First-principles data

Formula & Case & Functional & Remark & ⁶⁷Zn C_Q [MHz] & Quadrupolar asymmetry \\
\hline
amorphous InGaZnO4 & Zn atom (bonded to 4 O; 3.66 Å from the defect) at an O vacancy (charge 0; the missing O was bonded to 2 Ga and 1 Zn; nearest metals In at 2.1 Å, Zn at 2.1 Å, Ga at 2.2 Å, Ga at 2.9 Å and In at 3.2 Å) & DFT (r2SCAN) & such values missed their lab check; a learned potential made the glass & 19.8 & 0.86 \\